Simulation summary

| Crystal | System | Method | Remark | Quadrupole coupling C_Q of ¹⁷O [MHz] |
|---|---|---|---|---|
| amorphous InGaZnO4 generated with a cooling rate of 3 K/ps | O atom (bonded to 1 In and 2 Zn; 3.77 Å from the defect) at an O vacancy (charge 0; the missing O was bonded to 1 In and 2 Ga; nearest metals Ga at 1.5 Å, Ga at 1.7 Å, In at 2.4 Å, In at 3.2 Å and Ga at 3.6 Å) | LAK on r²SCAN geometries | such values missed their lab check; a learned potential made the glass | 1.32 |